First-principles data

At the GGA-PBEsol level, Mo3 Pt1 S3 Se1 Te4 (R3m) shows an energy of formation of -0.47 eV/atom.
At the r²SCAN level, an Au1 Ir1 Ti1(100) slab (C2/m) (film thickness 17.4 Å) shows a work function of 4.74 eV.
According to r2SCAN+rVV10, a substitutional cesium impurity at the rubidium site in O3 P1 Rb1 (P21/c) (1-in-8 replacement) (remark: doubtful: the cell isn't fully relaxed) has a substitution energy of 0.01 eV.
According to HSE, an Al4 Pd1 Y5(110) slab (P4/mmm) (film thickness 7.5 Å) (remark: doubtful: it includes the strain energy of another functional's geometry) has a surface energy of 1.25 J/m2.
At the GGA-PBEsol level, the (110) surface of Mg3Gd (Fm-3m) (7.7 Å film) (remark: not the ground state) shows a mean distance to the nearest neighbour of 3.093 Å, a distance between the film's outermost nuclei of 5.321 Å and a shortest distance between two atoms of 3.030 Å.
According to rev-vdW-DF2, a two-dimensional crystal of I1 Nb1 O2 (Pnma) (2-layer) has an ionization energy of 5.77 eV.
At the r2SCAN+D3(BJ)-ATM level, a substitutional strontium impurity at the barium site in double perovskite Ba2CdReO6 (1-in-8 replacement) shows a density of states within about 0.4 eV of the Fermi level of 0.352 states/eV per atom, a spin polarisation near the Fermi level of 92.30 %, a net spin moment of the cell of 4 μB and a largest spin moment on one atom of 0.550 μB.
According to r2SCAN+rVV10, the (100) surface of TaNb2W8 (C2/m) (7.8 Å film) has a work function of 3.98 eV.